trigonal PbZnSSe [P3m1, No. 156] was studied in GLLB-SC, where its calculated minimum direct band gap equals 2.241 eV.
Within MACE-MPA-0 (machine-learned potential), hexagonal Sc3Rh3Ge2Si [P-62m, No. 189] is found to have an average volume per atom of 16.3 Å3/atom.
tetragonal BaMgAsCl [P4/nmm, No. 129] was studied in hybrid DFT (HSE06), where its calculated E_gap equals 2.20 eV.
Within HSE06@PBE, BeCdSSe [P3m1] is found to have a calculated E_gap of 1.96 eV.
InPO4 [I-4] was studied in DFT-PBEsol (remark: without LO-TO splitting), where its maximum zone-center phonon frequency (no LO-TO splitting) equals 1012 cm-1.
InO [I4/mmm] (at 2 GPa) was studied in DFT (r2SCAN), where its calculated E_gap equals 1.20 eV.
K2SbBr5 [C2] was studied in r2SCAN+D3(BJ), where its effective mass of electrons equals 0.51 mₑ.
tetragonal LaRh2In2B [P4/mmm, No. 123] was studied in DFT (r2SCAN), where its calculated E_gap equals 0.00 eV.
Na2LaScTe4 [P2/m] was studied in DFT (r2SCAN), where its formation enthalpy equals -1.52 eV atom⁻¹.
Mg2ZnO3 [I4/mmm] was studied in hybrid DFT (HSE06), where its calculated E_gap equals 4.28 eV.
Within DFT-PBEsol, tetragonal Sr3MgAg2 [P4/mmm, No. 123] is found to have a bulk elastic modulus of 27 GPa.
Rb2AcYSe4 [P2/m] was studied in rMGGAC, where its orientationally averaged effective hole mass (harmonic average) equals 0.658 mₑ.
Within DFT (r2SCAN), MoPtNi2 [I-4m2] is found to have a formation enthalpy of -0.17 eV atom⁻¹.
tetragonal CoPt3Ni4 [P4/mmm, No. 123] was studied in DFT-PBEsol, where its C13 equals 202.0 GPa, its C33 equals 300.5 GPa, its C44 equals 140.4 GPa, its largest atomic spin magnetic moment equals 1.853 μ_B, its polycrystalline Poisson's ratio ν (Hill average) equals 0.315 and its longitudinal sound velocity vl (polycrystalline) equals 5.103 km/s.
scheelite LuNbO4 [I41/a] was studied in DFT-PBEsol (remark: doubtful: two programs disagree under PBEsol), where its formation enthalpy equals -3.24 eV atom⁻¹.
Ag4In [C2/m] was studied in PBEsol+SOC, where its N(E) within ~0.2 eV of EF equals 0.287 states/eV per atom.